{"compound": "CdZn3Se2Te2", "space_group": "P3m1", "method": "DFT-PBEsol", "remark": "without LO-TO splitting", "highest zone-center phonon [cm-1]": 222}
{"compound": "rhombohedral MoTa4", "space_group": "R-3m", "system": "uniaxial [11-20] strain of +0.75%", "method": "DFT-r2SCAN", "remark": "without LO-TO splitting", "highest zone-center phonon [cm-1]": 210}